First-principles data

crystal; symmetry; system; method; remark; emission width at 0 K (electron capture at charge -1) [eV]
monoclinic HfO2; P21/c; interstitial O, net spin 1 μB at charge -1 and 0 μB at charge -2; HISS; "one charge is never the lowest (negative U); such values missed their lab check"; 0.65